DFT results

## AlAuMgCa (C2/m), (001) slab, 22.7 Å thick
HSE06 results
remark: doubtful: it includes the strain energy of another functional's geometry
surface formation energy: 0.9 J m⁻²

## Al3Co3Ru3ZrHf2 (Imm2)
HISS results
calculated VBM–CBM gap: 0.9 eV

## L12-ordered Pt3Cr, (311) slab, 4.7 Å thick
PBEsol+DMFT results
maximum PM-phase persistent d-shell moment: 3.542 μB
largest equal-time local magnetic moment of any d shell: 3.769 μB

## Ag6LaBa2, (10-10)-oriented slab, approximately 7 Å in thickness, {11-20}-oriented in the parent hexagonal frame, cadmium in place of the outermost silver
LDA results
electron work function: 3.4 eV

## AlGa2In2As5 (I-4m2), Pb-for-In substitution (PbIn), site fraction 1/6
PET-MAD-S 1.6 (machine-learned potential) results
ΔE_sub: 1.3 eV

## Y4RuPt3 (P4/mmm)
HSE06 results
electronic DOS in a window of about ±0.4 eV centered on the Fermi energy: 0.363 states/eV per atom

## Fe2CuAgO4 (P-6m2), neutral Cu-on-Fe antisite defect (CuFe), supercell size: 32 atoms
PBEsol results
remark: doubtful: it relaxed to a cell whose proportions differ from the given one's by over 8%
electronic DOS in a window of about ±0.4 eV centered on the Fermi energy: 0.632 states/eV per atom
electron spin polarization in an energy window around EF: -76.75 %
total spin magnetic moment of the cell: 8.929 μB
largest local magnetic moment (spin contribution): 1.118 μB

## Ni2AgCu5 (Pmm2), (110) surface, 8.3 Å film
r2SCAN results
calculated VBM–CBM gap: 0.0 eV

## Nb3Se4 (P6_3/m), Lu-for-Nb substitution (LuNb), site fraction 1/12
r²SCAN+SOC results
electronic DOS in a window of about ±0.4 eV centered on the Fermi energy: 0.321 states/eV per atom

## NiPtCoSi3 (R3m), neutral vacant Pt site (VPt), supercell size: 24 atoms
LDA results
electronic DOS in a window of about ±0.4 eV centered on the Fermi energy: 0.506 states/eV per atom

## spinel zinc gallium oxide (Fd-3m), Se-for-Zn substitution (SeZn), site fraction 1/4
vdW-DF3-opt1 results
ΔE_sub: 4.7 eV

## AlGaIn2Sb4 (Pm)
HSE06 results
calculated maximum gap around the Fermi energy: 0.584 eV
calculated HOMO-LUMO energy gap ΔEHL: 0.584 eV